1. GePdNi$_{2}$Si$_{2}$ (No. 99): MACE-MPA-0 (machine-learned potential) enthalpy of formation -0.31 eV/atom
2. Cd$_{2}$MgS$_{3}$ (No. 71): DFT (LDA) (remark: doubtful: it includes the strain energy of another functional's geometry) enthalpy of formation -0.91 eV/atom
3. Mg3In2Se6 (R3): DFT-r2SCAN enthalpy of formation -1.10 eV/atom
4. GaIn$_{4}$P$_{5}$ (No. 82): DFT (LDA) (remark: doubtful: it includes the strain energy of another functional's geometry) enthalpy of formation -0.25 eV/atom
5. Sr3PbSe4 (Pmmm): DFT-HSE06 enthalpy of formation -1.85 eV/atom
6. ZrNiAl-type AlPdY: DFT-HSE06 enthalpy of formation -1.01 eV/atom
7. AcAlTe2 (P21/m): DFT-PBEsol enthalpy of formation -1.01 eV/atom
8. Ir$_{3}$Pd$_{3}$GeSi$_{2}$ (No. 174): BEEF-vdW enthalpy of formation -0.44 eV/atom
9. CrTi$_{2}$N (No. 164): DFT-PBEsol enthalpy of formation -0.83 eV/atom
10. PbCd5Te5S (R3): PET-OMAD-S (machine-learned potential) enthalpy of formation -0.34 eV/atom
11. Ga$_{5}$P$_{4}$Sb (No. 44): DFT-HSE06 enthalpy of formation -0.43 eV/atom
12. CuNiMg (No. 74): DFT-r2SCAN enthalpy of formation -0.13 eV/atom
13. ZnSi (No. 11): DFT-PBEsol enthalpy of formation 0.21 eV/atom
14. CuAlSeS (Cm): DFT-PBEsol enthalpy of formation -0.59 eV/atom
15. In$_{2}$Rh (No. 123): WC (remark: doubtful: it includes the strain energy of another functional's geometry) enthalpy of formation -0.33 eV/atom
16. Nb2Mo (I4/mmm): DFT-HSE06 (remark: doubtful: it includes the strain energy of another functional's geometry) enthalpy of formation -0.11 eV/atom
17. NiZnLa$_{2}$Sb$_{2}$ (No. 187): DFT (LDA) (remark: doubtful: it includes the strain energy of another functional's geometry) enthalpy of formation -0.78 eV/atom
18. W$_{4}$NbSc (No. 216): PET-OMAD-S (machine-learned potential) enthalpy of formation 0.02 eV/atom
19. Y$_{2}$MgSiO$_{6}$ (No. 148): DFT-PBEsol enthalpy of formation -3.29 eV/atom
20. InLa$_{2}$Ca (No. 123): DFT (LDA) (remark: doubtful: it includes the strain energy of another functional's geometry) enthalpy of formation -0.23 eV/atom
21. LuAlTa2O8 (Cmmm): DFT-r2SCAN enthalpy of formation -3.31 eV/atom
22. TaV2C3 (P4/nmm): DFT-r2SCAN enthalpy of formation -0.59 eV/atom
23. Si$_{7}$C (No. 8): DFT-HSE06 enthalpy of formation 0.22 eV/atom
24. MgCu2SnSe4 (P-42m): MS-PBEl enthalpy of formation -0.48 eV/atom